Calculated properties

the first transition state in the aqueous oxidation of the Si-Si bond of SiH(SiH3)2-SiH3 (a cluster model of silicon) by HO2⁻ (1 further explicit water, etchant at 1 mol/L, multistep oxidation; at this point: Si-O forms) was studied in ωB97M-V/SMD//B3LYP-D4, where its Wiberg bond index (WBI) for the Si-Si bond to the departing group equals 0.98, its net atomic charge of the silicon centre from intrinsic atomic orbitals equals 0.02 e and its IAO partial charge of the leaving silicon atom equals 0.47 e.

Within r2SCAN+rVV10 on rescaled rev-vdW-DF2 geometries, Ir substituting for one Si atom at a depth of 2.6 Å in Si/Ti-terminated Ti5Si3(0001) (remark: the same calculation in rev-vdW-DF2 missed its lab check on pure metals; the slab may have a lower magnetic state; not fully relaxed; reference state: run without spin, though it may be magnetic) is found to have an E_segr from a like site at 5.1 Å depth to this site (negative if exothermic) of -0.39 eV.

Within rev-vdW-DF2, an ordered monolayer of the alkyne C12H5F17 (R-C≡CH → RCC* + ½ H2, R = 1H,1H,2H,2H-perfluorodecyl) on pristine RuAl(110) (2.28 molecules per nm², 2 per cell) (remark: this kind of calculation missed its lab check; r2SCAN+rVV10's magnetism here may be an artefact) is found to have an adlayer thickness from the outermost atom of the uncoated surface to that of the adsorbates, disregarding hydrogen of 10.7 Å.

Al(CH3O)I2 adsorbate on D0₂₃-type ZrAl3(110), Al termination was studied in optB88-vdW//rev-vdW-DF2 (remark: the same calculation in rev-vdW-DF2 missed its lab check on binding energies), where its free energy of adsorption with harmonic vibrational contributions at 200 °C and 10 Pa equals -1.59 eV, its free energy of adsorption with harmonic vibrational contributions at 300 °C and 10 Pa equals -1.30 eV and its free energy of adsorption with harmonic vibrational contributions at 400 °C and 10 Pa equals -1.01 eV.

An N atom (in NH2; bonded to 2 H, and to 2 Co of the surface) of the adsorbed product of the step NH3 → NH2* + H* (NH3 dissociates at a bond to H) on clean Co(0001) (coverage 1.19 per nm²) was studied in r2SCAN+rVV10 (remark: the product may have lower forms), where its d(N–H) equals 1.02 Å, its smallest r(N–Co) to a substrate atom equals 1.94 Å, its length of the longest bond from nitrogen to surface cobalt equals 2.00 Å and its height along the surface normal, measured from the adsorbate-free slab's topmost heavy atom equals 1.7 Å.

Within r2SCAN+rVV10, the band of the symmetric Si-N stretch of NH bonded to two Si (mixed with the rock of CH3 bonded to Si; symmetric Si-C stretch of CH3 bonded to Si; one mode per cell) at the reacting site after the step N-H* + SiMe3Cl → N-SiMe2Cl* + CH4 on β-Si3N4(0001) covered with NH2 (6.0 nm⁻²) and NH (6.0 nm⁻²) (1.5 nm² cell) (remark: not checked against measurements; the product may have lower forms; less sure, as it couples to atoms that were held) is found to have an infrared intensity per cell for polarization perpendicular to the surface of 5.1 km/mol.

Within HSE, a defect pair of Zn incorporated on the In sublattice and N incorporated on the O sublattice in bixbyite indium(III) oxide in Ia-3 (in its lowest form at each charge) (remark: the supercell may bias an open shell's anisotropy; not checked against measurements) is found to have an ε(+4/+3) − E_VBM at ΔV/V = -1.5% (hydrostatic) of 0.771 eV, an ε(+4/+3) − E_VBM at ΔV/V = +1.5% (hydrostatic) of 0.947 eV, a (+4/+3) transition level above the valence band maximum under -2% biaxial (001) in-plane strain, for the lowest-energy orientation of 0.643 eV, a (+4/+3) transition level above the valence band maximum under +2% biaxial (001) in-plane strain, for the lowest-energy orientation of 0.917 eV, a (+4/+3) charge transition level above the VBM at -1% strain under uniaxial stress along [110], most favorable defect orientation of 0.823 eV and a (+4/+3) charge transition level above the VBM at +1% strain under uniaxial stress along [110], most favorable defect orientation of 0.872 eV.

Within optB88-vdW on rev-vdW-DF2 geometries, an ordered monolayer of the amine C6H7N (R-NH2 → RNH2*, R = phenyl) on bare Rh(111) (4.02 molecules per nm², 2 per cell) (remark: this kind of calculation missed its lab check; such changes were mostly too negative; noisy by about 0.05 eV) is found to have a change in work function after coating (Δφ) of -2.43 eV.

an O vacancy with added N near the interface of SiO2 on Si0.75Ge0.25(001) strained to Si (0.3 Å into the Si0.75Ge0.25 from interface 1) was studied in HSE (remark: one site in one model), where its net spin magnetic moment in charge state -1 equals 0.00 Bohr magnetons, its distance from the N atom to its nearest bonded neighbor, Si, in the -1 charge state equals 1.628 Å and its IAO charge of the N atom, charge state -1 equals -1.16 e.

antimony-doped diamond (Fd-3m, 0.781% of C sites substituted, 1.4×10²¹ cm⁻³) (periodic array of neutral dopants, at the undoped r2SCAN lattice, no spin-orbit coupling) was studied in HSE06 on r2SCAN geometries (remark: this method missed its lab check), where its computed band-gap change ΔEg for jellium electron doping of the pure host to the same carrier concentration equals -0.038 eV, its m*_opt (undoped host + jellium, same electron concentration) equals 0.399 mₑ and its unscreened plasma energy ħω_p of the undoped host at the same electron density in jellium equals 2.19 eV.

Within G₀W₀@r2SCAN + r2SCAN relaxation energies, Pd incorporated on the Al sublattice in InAlP2 in P-4m2 (remark: less sure for a partly filled d or f shell; not converged with the cell's size; not checked against measurements) is found to have an ε(1+/0) − Ev of 0.41 eV and an ε(1−/2−) − Ev of 1.70 eV.

Within RPBE, Ti substituting for Ru at the coincidence interface of RuAl(110) with Si-terminated 3C-SiC(111) (one solute atom per 1.64 nm², matched at 13:20 surface cells, rotated by 16.1°, SiC strained by 0.8% and -1.3%) (remark: the same calculation in r2SCAN missed its lab check; an idealized interface, with no sites tried inside the SiC) is found to have a Rice-Wang strengthening energy per solute atom (positive = strengthening, negative = embrittling), solute remaining on the RuAl surface of -0.38 eV.

Adsorbed atomic Cl on clean Pt(111) (coverage 0.94 per nm²) was studied in r2SCAN on r2SCAN+rVV10 geometries, where its work function (WF) of the surface with the adsorbed species equals 5.62 eV.

Within r2SCAN on HSE06 geometries, Tc incorporated on the Ti sublattice in antiferrodistortive STO (charge +2, spin 1/2, about C1 symmetry, nucleus: O with 1 Ti at 1.96 Å, 1 Tc at 1.98 Å and 2 Sr at 2.73 to 2.75 Å, 1.98 Å from the atom with the most spin) (remark: some of the distortion may be the host's own; in a test radical the isotropic part was over 25% off the all-electron value) is found to have an isotropic part of the ¹⁷O hyperfine tensor of -4.63 MHz and an A_dip(¹⁷O) (A∥ = A_iso + 2A_dip) of -7.29 MHz.

Within HSE, Re incorporated on the Ga sublattice in wurtzite gallium nitride (charge +3, spin 1/2, about Cs symmetry, nucleus: Ga with 4 N at 1.92 to 2.08 Å, 3.28 Å from the atom with the most spin, mean of 2 alike) (remark: the isotropic part lacks core polarization) is found to have a principal value of A(⁶⁹Ga) closest to zero of 32.3 MHz, an intermediate-magnitude principal value of the ⁶⁹Ga hyperfine tensor of 32.9 MHz and a gallium-69 hyperfine parameter along the principal axis of strongest coupling of 50.1 MHz.

Within GGA-PBEsol, CoFe (equiatomic iron-cobalt) in Pm-3m (in tension along [110], other stresses relaxed) is found to have a total magnetic moment of the 2-atom cell at a tensile strain of 12.5% of 4.46 Bohr magnetons.

Br incorporated on the O sublattice in wurtzite beryllium oxide in P63mc was studied in DD-RSH-CAM (remark: the host's gap may be too wide; this method missed its lab check), where its ε(1+/1−) − Ev equals 9.76 eV and its Ec − ε(1+/1−) equals 1.90 eV.

A surface O atom (bonded to N of the adsorbate; 2.6 Å above the adsorbate-free surface's top heavy atom) beside reacted NF3 (split into NO (with O from the slab, with no bond to the surface) and 3 × F (on Cu)) on bare Cu2O(111) (coverage 0.81 per nm²) was studied in r2SCAN on r2SCAN+rVV10 geometries (remark: another termination may be more stable; the surface is metastable, as it has a lower form; includes a rearrangement of the slab; other products may be lower; less sure, as electrons probably drifted into a level that the hole pulls down), where its final-state Bader charge of O, including the core-hole charge equals -0.40 e.

Within r2SCAN-D4//ωB97X-D3(BJ), the gas-phase ion-pair formation e⁻ + Nb(tBu)F4 → NbF4⁻ + tBu⁺ + e⁻ (remark: not checked against measurements) is found to have a reaction threshold energy from thermochemistry at 0 K of 7.42 eV.

Within HSE06 (partly with r2SCAN force constants) + T-matrix and Boltzmann transport, Pb incorporated on the Mg sublattice in rock-salt magnesium oxide (charge +2, no free-carrier scattering, 1e20 defects/cm³) (remark: the same calculation in r2SCAN missed its lab check on dopants that give free carriers) is found to have a lattice thermal conductivity κL at 300 K in the mass-only approximation for defect scattering of 41.8 W/mK.

Within harmonic transition-state theory on RPBE//rev-vdW-DF2, the CH3O* → HCHO* + H* step on a η2-CuAl(001) slab with Al/Cu termination, Miller indices referred to axes b < c < a is found to have a log10(k1/s⁻¹), forward step, T = 200 °C of -1.5, a log10(k1/s⁻¹), forward step, T = 300 °C of 0.9, a log10(k1/s⁻¹), forward step, T = 400 °C of 2.6 and a log₁₀(k_−1/s⁻¹), reverse step, per site with θ = 1 for each reacting adsorbate, T = 300 °C of 3.7.

Within r²SCAN, V_O near the Al2SiO5/GaN(0001) interface (0.8 Å into the amorphous Al2SiO5 from interface 1, the Ga face, (0001), of GaN against Al2SiO5, total charge +2, reaction: H in the O vacancy + H on a nearby anion → the vacancy + H2) (remark: one path at one site in one model; the reactants have a lower arrangement; not checked against measurements) is found to have a forward activation energy of 1.28 eV and an EFS − EIS of 0.93 eV.

a vacuum-separated Hf0.5Zr0.5O2 (111) slab containing 6 cation planes and constructed from the non-centrosymmetric orthorhombic structure (space group Pca2_1) (polar axis c, Hf and Zr in alternate planes, with 1 × (OH⁻ added on the positive face and H⁺ added on the negative face), doped with 2 Y for Hf and 1 O vacancy per 45 Å² cell, dopants in the outermost cation layer at the polarization's negative face) was studied in r2SCAN+rVV10 (remark: this method missed its lab check; includes a lasting rearrangement of the host; the doped film is only metastable with the dopants in the middle), where its energy of segregation from the film centre (negative if exothermic) equals -0.857 eV per Y.

the reaction Ir(EtCp)(cod)* → Ir(cod)* + (EtCp)* on Ir(211) precovered with 1.1 (EtCp) per nm² (1.82 nm² cell, cod: 1,5-cyclooctadiene) was studied in RPBE//rev-vdW-DF2 (remark: the layer rearranges into a higher form than its reference, and a lower one may exist; an adsorbate's ring lies on the surface, and has nearly left its metal; the barrier may be far too high, as the path may not begin at the reactant's lowest pose; the search may have missed a lower arrangement of the layer; the path may rise further; only an estimate, as no saddle converged; the reactant is unbound in this method, so this means little), where its reaction barrier measured from the adsorbed reactant equals 1.24 eV.

Within rev-vdW-DF2, the elementary step HBr* → Br* + H* over the Si-terminated (210) surface of HfSi (cell axes b < c < a) (remark: this method missed its lab check; the saddle is mainly another motion than the bond's breaking) is found to have a reaction barrier measured from the adsorbed reactant of 0.02 eV and a transition-state energy relative to the gas-phase reactant of -0.57 eV.

A surface O atom (bonded to 2 Ta, and to Al of the adsorbate; 2.2 Å below the adsorbate-free surface's top heavy atom) beside the adsorbed product of the step O-H* + O-AlMe(OiPr)* → (O)2Al(OiPr)* + CH4 (earlier: AlMe2(OiPr) monomer binds at O-H and loses Me as CH4) on a-Ta2O5 functionalized with OH at 4.7 groups/nm² (coverage 0.79 per nm²) was studied in HSE06 ΔSCF on r2SCAN+rVV10 geometries (remark: its lab check passed, but had no case like this; one small patch, and a learned potential made the glass; the surface is metastable, as it has a lower form; the product may have lower forms), where its O 1s BE (vs. E_vac of the adsorbate-free surface, one-point calibration to experiment) equals 535.64 eV and its O 1s relative binding energy (substrate line set to zero) equals 0.32 eV.

Within DD-r2SCAN, a defect pair of B incorporated on the C sublattice and As incorporated on the Si sublattice in 4H-silicon carbide (on the quasi-cubic site of C and the quasi-cubic site of Si, net spin 1 μB at charge +1 and 0 μB at charge 0) is found to have a ΔQ (+1/0) of 0.78 amu^½ Å and a largest atomic displacement between the +1 and 0 charge states of 0.06 Å.

A defect pair of Nb incorporated on the Hf sublattice and Ca incorporated on the Hf sublattice in baddeleyite-type hafnia (charge -2, spin 1/2, about C1 symmetry, nucleus: Nb with 7 O at 1.95 to 2.27 Å, part of the defect and with the most spin) was studied in HSE (remark: transition-metal guests' couplings missed their lab check; the orbital term is left out, and may be large), where its axial part (A∥ − A_iso)/2 of the niobium-93 hyperfine tensor equals -102 MHz.

An ordered monolayer of C6H6O (R-OH → RO* + ½ H2, R = phenyl) on clean Ru(0001) (3.17 molecules per nm², 1 per cell) was studied in optB88-vdW on rev-vdW-DF2 geometries (remark: not checked against measurements; a ring has leant over, and binds through its carbons), where its reaction energy per molecule relative to the uncoated surface and gas-phase molecules (negative = favorable) equals -1.22 eV.

the reaction Ni(CH2CHCH2)2* → Ni(CH2CHCH2)* + CH2CHCH2* on Ni/Si-terminated NiSi(111) precovered with 5.2 I per nm² (1.16 nm² cell) was studied in harmonic transition-state theory on rev-vdW-DF2 (remark: this method missed its lab check on clean surfaces' barriers; the saddle has no imaginary mode on a rigid slab; the surface itself rearranges; may be too fast, as any rise to the separated fragments isn't counted), where its log10 of the reactive sticking coefficient at 300 °C, neglecting site blocking by the layer equals -1.4.

Within LAK on r2SCAN geometries, an O atom (bonded to 3 In and 1 Ga; to 2 In and 2 Ga without the defect; 3.55 Å from the defect) at an O vacancy (charge 0; the missing O was bonded to 3 Ga; nearest metals Ga at 1.6 Å, Ga at 2.0 Å, Ga at 2.1 Å, In at 3.3 Å and Ga at 3.4 Å) in amorphous In-Ga-O with In:Ga = 1:2 (remark: such values missed their lab check; a learned potential made the glass; includes a lasting rearrangement of the glass) is found to have a C_Q (e²qQ/h) of ¹⁷O of 2.39 MHz.

Within PBEsol on r2SCAN+rVV10 geometries, a free-standing (-111) film of 6 cation layers cut from monoclinic (P21/c) ZrO2 (with 2 H2O taken up on each face, doped with 2 La for Zr and 1 O vacancy per 44 Å² cell, dopants in the middle layers) (remark: not checked against measurements; sensitive to the arrangement of H) is found to have an absolute change on doping in the vacuum-level difference between the two faces of 0.29 eV.